Calculated properties

| Formula | Symmetry | System | Method | Average nearest-neighbor distance [Å] | Extent of the slab's atomic coordinates along the surface normal [Å] | min. internuclear distance [Å] |
|---|---|---|---|---|---|---|
| Y<sub>2</sub>Se<sub>3</sub> | R-3c | (0001) surface plane, 9.6-Å-thick slab | hybrid DFT (HSE06) | 2.802 | 6.511 | 2.736 |